cubic SiO2 [P213, No. 198] was studied in PBE, where its lattice constant a equals 7.237 Å, its density equals 2.106 g/cm³, its mean distance to the nearest neighbour equals 1.620 Å and its shortest distance from Si to another atom equals 1.615 Å. Experiment gives SiO2 (P213) a = 7.16 Å (β-cristobalite). Experiment gives SiO2 (amorphous, fused quartz fiber) a density of 2.2 g/cm³.
BaSrHf2O6 [P4/mmm] was studied in PBE, where its lattice constant a equals 4.185 Å, its lattice constant c equals 8.369 Å, its density equals 7.681 g/cm³, its mean distance to the nearest neighbour equals 2.257 Å, its shortest distance from O to its first shell of neighbours equals 2.066 Å and its longest distance from O to its first shell of neighbours equals 2.119 Å.
Within LDA, cubic K2SeBr6 [Fm-3m, No. 225] (+1% strain applied along the [110] axis) (remark: doubtful) is found to have a mean electron mass of 0.26 electron masses.
tetragonal HfAl2SrO6 [P4/mmm, No. 123] (fixed BaAl2HfO6 cell) was studied in r2SCAN, where its mean distance to the nearest neighbour equals 2.000 Å and its mean distance from the Sr site to its 12 nearest neighbours equals 2.766 Å.